First-principles data

- lutetium copper silicide (LuCu2Si) (Cmcm, no. 63): PET-OMAD-S (machine-learned potential) minimum optical phonon frequency ω_min at the Γ point (imaginary modes negative) -64.64 1/cm
- Mg-Ir-Li compound MgIrLi2 (I4/mmm, no. 139): optB86b-vdW minimum optical phonon frequency ω_min at the Γ point (imaginary modes negative) 130.4 1/cm
- CdSTe2Zn2 (C222, no. 21): MACE-MPA-0 (machine-learned potential) minimum optical phonon frequency ω_min at the Γ point (imaginary modes negative) 27.06 1/cm
- Fe-Pt-Zn compound FePt4Zn (P4/mmm, no. 123): DFT-LDA minimum optical phonon frequency ω_min at the Γ point (imaginary modes negative) 61.15 1/cm
- Ir-Cu-Al compound IrCu3Al4 (Cmmm, no. 65): MACE-MPA-0 (machine-learned potential) minimum optical phonon frequency ω_min at the Γ point (imaginary modes negative) 86.75 1/cm
- As2CaGe (I-42d, no. 122): MACE-MPA-0 (machine-learned potential) minimum optical phonon frequency ω_min at the Γ point (imaginary modes negative) 65.04 1/cm
- GeMo3Nb3Si (R3, no. 146): PET-OMAD-S (machine-learned potential) minimum optical phonon frequency ω_min at the Γ point (imaginary modes negative) 136.4 1/cm
- N2Sc4Se3 (C2/m, no. 12): SevenNet-0 (machine-learned potential) minimum optical phonon frequency ω_min at the Γ point (imaginary modes negative) 81.19 1/cm
- Sr-Pd-Ag compound Sr2Pd2Ag (C2/c, no. 15): HSE minimum optical phonon frequency ω_min at the Γ point (imaginary modes negative) 59.63 1/cm
- zirconium cobalt palladium germanide (Zr2CoPd3Ge3) (Amm2, no. 38): SevenNet-l3i5 (machine-learned potential) (remark: doubtful: it relaxed to a cell whose proportions differ from the given one's by over 8%) minimum optical phonon frequency ω_min at the Γ point (imaginary modes negative) 60.39 1/cm
- Hf3ZrO8 (I-42m), +2% biaxial strain in the (001) plane: r²SCAN (remark: doubtful: two programs disagree under PBEsol) minimum optical phonon frequency ω_min at the Γ point (imaginary modes negative) -48.35 1/cm
- Y-Ti-Au compound YTiAu6 (Pmm2, no. 25): SevenNet-l3i5 (machine-learned potential) minimum optical phonon frequency ω_min at the Γ point (imaginary modes negative) 36.03 1/cm